r²SCAN predicts that MnNaAs [#129] (absolute temperature 300 K) has a frequency ω at which the normalized cumulative κL of 100 nm grains reaches 50% of 76 cm^-1 and a frequency ω at which the normalized cumulative κL of 100 nm grains reaches 90% of 165 cm^-1.

r²SCAN gives half-Heusler BiCoZr (remark: signs depend on the cell's orientation) a piezoelectric strain tensor component d14 of -14.1 pC/N.

r²SCAN+U and HSE06 predicts that TiHfMnO6 [#102] has a C11 of 298 GPa, a C12 of 203 GPa, a C13 of 155 GPa, a C33 of 477 GPa, a C44 of 120 GPa and a C66 of 226 GPa.

r²SCAN with spin–orbit coupling gives hole transport in GaLa5Te8 [#82] (remark: The undoped crystal's own electrons and holes change the coefficient by 10 μV/K or more up to 10¹⁸ per cm³ at 900 K, and the second set's often at heavier doping and lower temperature too. Those values hang on the gap, and on giving electrons and holes the same relaxation time. r2SCAN usually makes a gap too narrow. HSE06 gives these bands a gap of 1.38 eV) a Seebeck coefficient at 900 K and a carrier concentration of 1e+18 cm⁻³ of 646 uV/K, a Seebeck coefficient at 900 K and a carrier concentration of 1e+19 cm⁻³ of 487 uV/K, a Seebeck coefficient at 900 K and a carrier concentration of 1e+20 cm⁻³ of 290 uV/K and a Seebeck coefficient at 900 K and a carrier concentration of 1e+21 cm⁻³ of 98 uV/K.

r²SCAN with spin–orbit coupling gives tetragonal InAgSe2 (remark: The undoped crystal's own electrons and holes change the coefficient by 10 μV/K or more up to 10¹⁸ per cm³ at 600 K and up to 10¹⁹ at 900 K, and the second set's often at heavier doping and lower temperature too. Those values, of which some even have their sign reversed, hang on the gap, and on giving electrons and holes the same relaxation time. r2SCAN usually makes a gap too narrow. HSE06 gives these bands a gap of 0.90 eV) an intrinsic Seebeck coefficient at 300 K with DOS scattering of -613 uV/K, an intrinsic Seebeck coefficient at 600 K with DOS scattering of -295 uV/K and an intrinsic Seebeck coefficient at 900 K with DOS scattering of -188 uV/K.

HSE06 with spin–orbit coupling predicts that hole transport in Ru3ZrC [#221] has a (PF/τ)_max (300 K) of 0.017 ×10¹⁰ W/(m K² s), a (PF/τ)_max (600 K) of 0.072 ×10¹⁰ W/(m K² s) and a (PF/τ)_max (900 K) of 0.15 ×10¹⁰ W/(m K² s).

HSE06 with spin–orbit coupling gives hole transport in double perovskite MgBa2TeO6 a (PF/τ)_max (300 K) of 32 ×10¹⁰ W/(m K² s), a (PF/τ)_max (600 K) of 56 ×10¹⁰ W/(m K² s) and a (PF/τ)_max (900 K) of 66 ×10¹⁰ W/(m K² s).

PBEsol with spin–orbit coupling predicts that Hf2S [P63/mmc] has a ħω_p of 3.1 eV, a root-mean-square Fermi velocity of 0.38 ×10⁶ m/s, a logarithmic average phonon frequency ω_log of 15 meV, a λ-weighted rms phonon frequency √⟨ω²⟩ of 20 meV, a product λ⟨ω²⟩ of electron-phonon coupling strength and mean-square phonon energy of 130 meV² and a phonon energy ħω where cumulative λ(ω) reaches λ/2 of 14 meV.